Calculated properties

PBE0-D3(BJ)/SMD//B3LYP-D4 gives the H2SO4-promoted aqueous-phase hydrolysis of the Si-O linkage in the SiF3-OSiH3 cluster representing SiO2 (1 M pre-complexed etchant, +3 explicit H2O, associative route) (remark: this method missed its lab check; in ωB97M-V/SMD it lies below a neighboring minimum, so is no barrier from that side) a Gibbs free energy change from the isolated reactants to the second transition state (hydrogen transfer) at 25 °C of 33.8 kJ/mol.

DLPNO-CCSD(T)/CBS//B3LYP-D4 plus ωB97M-V/SMD solvation gives the aqueous cleavage of the Si-Si bond of Si(SiH3)2F-SiH3 (a cluster model of silicon) by OH⁻ (3 further explicit waters, etchant at 1 mol/L, associative path) (remark: this method missed its lab check; no saddle was found, so a constrained structure stands in for it) a Gibbs energy change from the separated reactants to transition state 2 (Si–Si bond scission) at 25 °C of 22.3 kJ/mol.

ωB97M-V/C-PCM//B3LYP-D4 gives Si–Si hydrolysis of Si(SiH3)2(OH)-SiH3 (silicon cluster model, aqueous, NH3-assisted) (3 additional explicit water molecules, 1 M etchant, associative mechanism) (remark: this method missed its lab check; no saddle was found, so a constrained structure stands in for it) a Gibbs energy change from the separated reactants to transition state 2 (Si–Si bond scission) at 25 °C of 75.1 kJ/mol.

LC-ωPBE-D3(BJ)/SMD//B3LYP-D4 predicts that aqueous-phase Si–O hydrolysis of Si(OH)3-OGe(OH)3, a cluster mimicking the oxide on SiGe, with H3O⁺ as the acid (3 additional explicit water molecules, 1 M etchant, associative mechanism) (remark: this method missed its lab check; in ωB97M-V/SMD it lies below a neighboring minimum, so is no barrier from that side; probably too high, as the hydronium must stay beside the bond) has a Gibbs free energy change from the isolated reactants to the second transition state (hydrogen transfer) at 25 °C of 72.5 kJ/mol and a free energy of the third transition state (Si-O bond breaking) with respect to the isolated reactants at 25 °C of 86.2 kJ/mol.

ωB97M-V/SMD//B3LYP-D4 gives the aqueous cleavage of the B-O bond of B(OH)2-OSi(OH)3 (a cluster model of borosilicate glass) by water (helped by NH4⁺) (3 additional explicit water molecules, 1 M etchant, associative mechanism) (remark: this method missed its lab check; in ωB97M-V/SMD it lies below a neighboring minimum, so is no barrier from that side) a Gibbs free energy change from the isolated reactants to the second transition state (hydrogen transfer) at 25 °C of 47.5 kJ/mol.

ωB97M-V/SMD//B3LYP-D4 predicts that the Si–O bond-breaking reaction of Si(OSiH3)3-OH (SiO2 cluster model) in water with NH2OH as the O-nucleophile (3 additional explicit water molecules, 1 M etchant, associative mechanism) (remark: this method missed its lab check; in ωB97M-V/SMD it lies below a neighboring minimum, so is no barrier from that side) has a Gibbs free energy change from the isolated reactants to the second transition state (hydrogen transfer) at 25 °C of 71.3 kJ/mol.

ωB97M-V/C-PCM//B3LYP-D4 gives the wet-etch step in which aqueous OH⁻ breaks the Si-O bond of the SiO2 cluster model Si(OH)3-OSi(OH)3 (6 additional explicit water molecules, 1 M etchant, associative mechanism) (remark: this method missed its lab check; in ωB97M-V/SMD it lies below a neighboring minimum, so is no barrier from that side) a free energy of the second transition state (2 hydrogen transfers) with respect to the isolated reactants at 25 °C of 20.7 kJ/mol.

ωB97M-V/SMD//B3LYP-D4 predicts that the H3PO4-promoted aqueous-phase hydrolysis of the Si-N linkage in the Si(CH2SiH3)(OH)2-NHSiH3 cluster representing SiCN (3 additional explicit water molecules, 1 M etchant, associative mechanism) (remark: this method missed its lab check; in ωB97M-V/SMD it lies below a neighboring minimum, so is no barrier from that side) has a Gibbs free energy change from the isolated reactants to the second transition state (hydrogen transfer) at 25 °C of 27.7 kJ/mol.

r2SCAN-D4/SMD//B3LYP-D4 gives water attack facilitated by H3PO4(aq) on the SiN_x model cluster SiF3-N(SiH3)2 with rupture of the Si–N bond (3 additional explicit water molecules, 1 M etchant, associative mechanism) (remark: this method missed its lab check; in ωB97M-V/SMD it lies below a neighboring minimum, so is no barrier from that side) a free energy of the second transition state (2 hydrogen transfers) with respect to the isolated reactants at 25 °C of 15.1 kJ/mol.

PBE0-D3(BJ)/SMD//B3LYP-D4 gives the Si(NHSiH3)2(NH2)-NH2 + H3O⁺ acid hydrolysis reaction in water (Si–N cleavage, silicon nitride cluster model) (3 additional explicit water molecules, 1 M etchant, associative mechanism) (remark: this method missed its lab check; in ωB97M-V/SMD it lies below a neighboring minimum, so is no barrier from that side) a Gibbs free energy change from the isolated reactants to the second transition state (hydrogen transfer) at 25 °C of -11.0 kJ/mol.

r2SCAN-D4/SMD//B3LYP-D4 predicts that the aqueous cleavage of the Si-N bond of Si(NH2)3-N(SiH3)2 (a cluster model of silicon nitride) by HF with H3PO4 (3 further explicit waters, etchant at 1 mol/L, its parts already together, associative path) (remark: this method missed its lab check; in ωB97M-V/SMD it lies below a neighboring minimum, so is no barrier from that side) has a Gibbs free energy change from the isolated reactants to the second transition state (hydrogen transfer) at 25 °C of -65.6 kJ/mol.

r2SCAN-D4/SMD//B3LYP-D4 gives HF-mediated Si–O bond scission in the SiO2 model cluster Si(OH)2F-OSiH3 in water (3 additional explicit water molecules, 1 M etchant, associative mechanism) (remark: this method missed its lab check; in ωB97M-V/SMD it lies below a neighboring minimum, so is no barrier from that side) a Gibbs free energy change from the isolated reactants to the second transition state (hydrogen transfer) at 25 °C of 25.1 kJ/mol.

LC-ωPBE-D3(BJ)/SMD//B3LYP-D4 gives the wet-etch step in which aqueous HF2⁻ breaks the Si-Sn bond of the SiGeSn cluster model SiH3-SnH3 (3 additional explicit water molecules, 1 M etchant, associative mechanism) (remark: this method missed its lab check; no saddle was found, so a constrained structure stands in for it) a ΔG of TS2 vs. separated reactants (Si–Sn cleavage, 25 °C) of 72.8 kJ/mol.

PBE0-D3(BJ)/SMD//B3LYP-D4 gives the Si(NHSiH3)(NH2)2-NH2 + H3O⁺ acid hydrolysis reaction in water (Si–N cleavage, silicon nitride cluster model) (3 additional explicit water molecules, 1 M etchant, associative mechanism) (remark: this method missed its lab check; in ωB97M-V/SMD it lies below a neighboring minimum, so is no barrier from that side) a Gibbs free energy change from the isolated reactants to the second transition state (hydrogen transfer) at 25 °C of -19.1 kJ/mol and a Gibbs free energy change at 25 °C from the separated reactants to the third transition state (2 H transfers) of -12.3 kJ/mol.

r2SCAN-D4/SMD//B3LYP-D4 gives HCl-mediated Ge–Si bond scission in the SiGe model cluster Ge(SiH3)(OH)2-SiH3 in water (microsolvated by 3 additional H2O, c(preassociated etchant) = 1 mol/L, direct path without an adduct) (remark: this method missed its lab check; in ωB97M-V/SMD it lies below a neighboring minimum, so is no barrier from that side) a free energy of the second transition state (2 hydrogen transfers) with respect to the isolated reactants at 25 °C of 121.3 kJ/mol.

DLPNO-CCSD(T)/CBS//B3LYP-D4 plus ωB97M-V/SMD solvation gives aqueous-phase Si–N bond breaking by HF in silicon nitride modeled by the Si(NH2)2(OH)-NHSiH3 cluster (3 additional explicit water molecules, 1 M etchant, associative mechanism) (remark: this method missed its lab check; in ωB97M-V/SMD it lies below a neighboring minimum, so is no barrier from that side) a Gibbs free energy change from the isolated reactants to the second transition state (hydrogen transfer) at 25 °C of -3.7 kJ/mol, a ΔG(TS5) vs. separated reactants (H transfer, 25 °C) of -16.0 kJ/mol and a Gibbs energy of the seventh transition state relative to the separated reactants (Si-N breaks, 25 °C) of -9.5 kJ/mol.

r2SCAN-D4/SMD//B3LYP-D4 gives silicon–chlorine bond cleavage by HF in aqueous media on a halogen-etched silicon surface modeled as a Si(SiH3)3–Cl cluster (3 additional explicit water molecules, 1 M etchant, associative mechanism) (remark: this method missed its lab check; no saddle was found, so a constrained structure stands in for it) a ΔG of TS2 vs. separated reactants (Si–Cl cleavage, 25 °C) of 63.9 kJ/mol.

r2SCAN-D4/SMD//B3LYP-D4 gives the reaction of PO(OH)2-OSi(OH)3 (phosphosilicate glass model cluster) with liquid water to break the P–O bond (associative pathway in pure water, 3 extra explicit H2O) (remark: this method missed its lab check; in ωB97M-V/SMD it lies below a neighboring minimum, so is no barrier from that side) a Gibbs free energy change from the isolated reactants to the second transition state (hydrogen transfer) at 25 °C of 81.3 kJ/mol.

ωB97M-V/C-PCM//B3LYP-D4 gives the aqueous cleavage of the Si-O bond of Si(C3H7)(OH)2-OSiH3 (a cluster model of a low-k film or a silane's monolayer) by HF (3 further explicit waters, etchant at 1 mol/L, associative path) (remark: this method missed its lab check; in ωB97M-V/SMD it lies below a neighboring minimum, so is no barrier from that side) a Gibbs free energy change from the isolated reactants to the second transition state (hydrogen transfer) at 25 °C of 54.6 kJ/mol and a free energy of the third transition state (Si-O bond breaking) with respect to the isolated reactants at 25 °C of 43.3 kJ/mol.

r2SCAN-D4/SMD//B3LYP-D4 predicts that the wet-etch step in which aqueous HF2⁻ breaks the Si-Ge bond of the SiGe cluster model SiH2(GeH3)-GeH3 (3 additional explicit water molecules, 1 M etchant, associative mechanism) (remark: this method missed its lab check; no saddle was found, so a constrained structure stands in for it) has a ΔG of TS2 vs. separated reactants (Si–Ge cleavage, 25 °C) of 78.6 kJ/mol.

ωB97M-V/SMD//B3LYP-D4 gives the aqueous cleavage of the Si-Br bond of Si(SiH3)3-Br (a cluster model of silicon after a halogen's etch) by water (helped by F⁻) (3 further explicit waters, etchant at 1 mol/L, associative path) (remark: this method missed its lab check; in ωB97M-V/SMD it lies below a neighboring minimum, so is no barrier from that side) a relative Gibbs energy of TS2 at 25 °C (Si-Br cleavage and 2 H transfers, separated reactants set to zero) of 6.6 kJ/mol.

PBE0-D3(BJ)/SMD//B3LYP-D4 predicts that the aqueous cleavage of the Si-O bond of Si-OH at a corner of the cube Si8O12, whose other corners bear H (a cluster model of SiO2) by HF with H3O⁺ (1 M pre-complexed etchant, +3 explicit H2O, associative route) (remark: this method missed its lab check; in ωB97M-V/SMD it lies below a neighboring minimum, so is no barrier from that side) has a Gibbs free energy change from the isolated reactants to the second transition state (hydrogen transfer) at 25 °C of 44.9 kJ/mol.

r2SCAN-D4/SMD//B3LYP-D4 predicts that the oxidation of the Ge–Si bond in the SiGe cluster model Ge(SiH3)(OH)2-SiH3 by HO2⁻ in water (1 mol L⁻¹ etchant, stepwise oxidation mechanism, no extra explicit waters) (remark: this method missed its lab check; no saddle was found, so a constrained structure stands in for it; with so few waters the separated reactants lie too high, so the etchant seems too reactive) has a ΔG of TS2 vs. separated reactants (Ge–Si cleavage, 25 °C) of -26.3 kJ/mol.

LC-ωPBE-D3(BJ)/SMD//B3LYP-D4 predicts that Si–O bond cleavage in Si(OSiH3)3-OH (SiO2 cluster model) by HF with HCl in aqueous solution (1 M pre-complexed etchant, +3 explicit H2O, associative route) (remark: this method missed its lab check; in ωB97M-V/SMD it lies below a neighboring minimum, so is no barrier from that side) has a Gibbs free energy change from the isolated reactants to the second transition state (hydrogen transfer) at 25 °C of 47.2 kJ/mol, a ΔG‡ for H transfer via TS3 measured from the separated reactants at 25 °C of 41.1 kJ/mol and a ΔG(isolated reactants → H-transfer TS4) at 25 °C of 42.2 kJ/mol.